First-principles data

TM predicts that the vanadium rhodium antimonide VRhSb (F-43m, #216) has a volume of 18.1 Å³/atom.
vdW-DF3-opt1 gives TlSiS₃ (P-31m, #162) ((0001) biaxial strain, ε = +1%) (remark: without LO-TO splitting) a top optical phonon of 509 cm-1.
r2SCAN predicts that intermetallic SrIrZnGa (R3m, #160) has a calculated band gap of 0.00 eV.
PBEsol predicts that MoSiSb (P4/nmm) has a volume of 17.1 Å³/atom.
HSE06 predicts that intermetallic Ta₂Nb₄Mo₃W₃ (I4/mmm, #139) has a bulk modulus of 249 GPa.
TM predicts that Sc2TiInO (P4/mmm) (on the lattice of Sc2TiAlO) has a net moment of 0.09 μB/atom.
PBEsol+DMFT gives the sodium molybdenum chloride NaMoCl₆ (R-3, #148) (under uniaxial strain of +3% in the [0001] direction, other dimensions fixed) a largest lasting moment of a d shell in the paramagnet of 0.925 μB, a largest instantaneous moment of a d shell of 1.816 μB and a mass enhancement of the quasiparticles of 1.809.
AM05 gives Sc₂Se₃ (scandium(III) selenide) (Pnma, #62) a volume of 20.6 Å³/atom.
PBEsol+DMFT gives the thallium vanadium selenide Tl₃VSe₄ (I-43m, #217) ((111) biaxial strain, ε = +1.5%) a calculated band gap of 1.50 eV.
r2SCAN predicts that LiFeO₂ (lithium iron(III) oxide) (C2/m, #12) has a volume of 9.1 Å³/atom.
HSE12s predicts that intermetallic SrLaPdIn (F-43m, #216) has a density of states within about 0.2 eV of the Fermi level of 0.653 states/eV per atom and a mean Fermi velocity of 4.290 10⁵ m/s.
rev-vdW-DF2 gives TiAl3 (Pmmm) (on the lattice of NiAl3) a density of states within about 0.2 eV of the Fermi level of 0.525 states/eV per atom and a mean Fermi velocity of 3.352 10⁵ m/s.
LDA gives HfSnS4 (P-3m1) (+0.5% biaxial strain in the (0001) plane) an energy relative to the unstrained cell of 0.479 meV/atom and a mean in-plane stress, positive in tension of 0.821 GPa.
LDA predicts that intermetallic Y₄InZn (P4/mmm, #123) has a volume of 25.4 Å³/atom.
r2SCAN predicts that LiS (lithium disulfide) (P-6m2, #187) has a density of 1.926 g/cm³, a mean distance to the nearest neighbour of 2.368 Å, a lattice constant a of 3.938 Å, a lattice constant c of 5.006 Å and a mean distance from the Li site to its 6 nearest neighbours of 2.600 Å.
rVV10 gives Nb₄Se₇S (R3m, #160) a bulk modulus of 46 GPa.
SevenNet-0 (machine-learned potential) gives La2RhNiB2N2 (P-4m2) (remark: without LO-TO splitting) a top optical phonon of 1022 cm-1.
AM05 gives VRh (Cmmm) a density of states within about 0.2 eV of the Fermi level of 0.829 states/eV per atom and a mean Fermi velocity of 2.739 10⁵ m/s.
r2SCAN gives intermetallic Ta₂W₇ (P-3m1, #164) a resistivity from phonons at 300 K (in the basal plane) of 4.858 μΩ cm, a resistivity from phonons at 300 K (along c) of 5.968 μΩ cm, an electron-phonon coupling constant λ of 0.170 and an electrons' mean free path at 300 K of 24.53 nm.
PET-OMat-S (machine-learned potential) predicts that K2RuO2F (P-3m1) (remark: without LO-TO splitting) has a top optical phonon of 429 cm-1.
Experiment gives unstrained SrSe (Fm-3m) a refractive index of 2.22 (at 589 nm). HSE06+BSE gives NaCl-type strontium selenide (-3.6% biaxial strain parallel to (001), zero out-of-plane strain) a refractive index at 589 nm with excitons of 2.532.
SG4 gives Ga₄P₂AsSb (P3m1, #156) (+2% uniaxial strain parallel to [1-100]) a lowest optical phonon at the zone centre (negative if imaginary) of 38.92 cm⁻¹.
LDA gives In₃AlN₃As (Cm, #8) a volume of 16.2 Å³/atom.
r2SCAN predicts that Sr4SbBiO (I4mm) (on the lattice of Ba4SbBiO) (remark: without LO-TO splitting) has a top optical phonon of 299 cm-1.